DFT results

CaEr2O4 (Pnma) | r2SCAN (remark: 4f moments left out) | net magnetic moment μ 0.00 μB per atom